Calculated properties

compound	symmetry	functional	electric field gradient Vzz at In [×10²¹ V/m²]	asymmetry parameter η of the In EFG tensor	magnitude of CQ(In) [MHz]	highest In NQR frequency [MHz]	electric field gradient Vzz at V [×10²¹ V/m²]	asymmetry parameter η of the V EFG tensor
InNpVCl6	No. 163	r²SCAN+U	-1.35	0.00	25.2	4.20	-0.21	0.00